magnesium zinc sulfide (MgZnS2) in Cm | HSE06 | calculated band gap 3.84 eV
calcium titanium oxide (CaTiO3) in Cmcm | GW (G0W0@r2SCAN) | calculated band gap 3.99 eV; vs expt.: CaTiO3 (Pnma): band gap 3.4 eV
RbHg(HF2)F4 in P-1 | r2SCAN | calculated band gap 1.36 eV
potassium holmium plutonium oxide (K2HoPuO6) in Fm-3m | HSE06 (remark: 4f levels left out) | calculated band gap 3.15 eV
intermetallic Ni6IrCu in P4/mmm | HSE06 | calculated band gap 0.00 eV
Cs4Zn2PbGe in Amm2 | HSE06 | calculated band gap 0.72 eV
intermetallic Sr2Pd4InBi3 in P-4m2 | r2SCAN+rVV10 | calculated band gap 0.00 eV
MnCo5Pt6 in P2/m | r2SCAN | calculated band gap 0.00 eV
calcium magnesium nickel phosphide (Ca2MgNi4P3) in P-4m2 | r2SCAN | calculated band gap 0.00 eV
AgP3O9 in C2221 | HSE06 | calculated band gap 1.58 eV
SeBr2 in Fd-3m | HSE06 | calculated band gap 0.06 eV
Cs3Y(PO4)2 in P21 | r2SCAN | calculated band gap 5.28 eV
cobalt nickel silicide (Co2NiSi) in P4/mmm | HSE06 | calculated band gap 0.00 eV
intermetallic MgNiRh2 in I-4m2 | HSE06 | calculated band gap 0.00 eV
rubidium tungsten bromide (RbWBr6) in C2/c | HSE06 | calculated band gap 0.95 eV
Mg5Pd3Zn in P63/mcm | r2SCAN | calculated band gap 0.00 eV
HgVSeS in R3m | HSE06 | calculated band gap 0.00 eV
manganese indium fluoride (MnInF3) in P-1 | HSE06 | calculated band gap 2.05 eV
Ba5Ag2F12 in C2/m | r2SCAN | calculated band gap 3.16 eV
CsTcH2Br8 in P-1 | HSE06 | calculated band gap 0.98 eV
C10H10CrO5S in P-1 | HSE06 | calculated band gap 3.25 eV
cesium sodium lead oxide (CsNaPbO3) in Cmcm | HSE06 | calculated band gap 2.44 eV
intermetallic Ni4GaAl in C2/m | r2SCAN | calculated band gap 0.00 eV
Cu2HgSiTe3Se in Cm | HSE06 | calculated band gap 0.71 eV
C2H5N9O in P21/c | HSE06 | calculated band gap 5.16 eV
intermetallic Sr2InSn2 in C2/m | HSE06 | calculated band gap 0.00 eV
CaCo2O2(PO4)2 in Fddd | HSE06 | calculated band gap 1.10 eV
huntite-type SmFe3(BO3)4 | r2SCAN+U (remark: 4f levels left out) | calculated band gap 2.67 eV
Li2Pb(OH)6 in P21/c | HSE06 | calculated band gap 4.19 eV
lanthanum manganese carbide (La11Mn3C18) in R-3 | HSE06 | calculated band gap 0.77 eV
scandium niobium sulfide (ScNb3S6) in P6322 | HSE06 | calculated band gap 0.72 eV
Cu3Ga3SiSe8 in P-4 | r2SCAN | calculated band gap 1.21 eV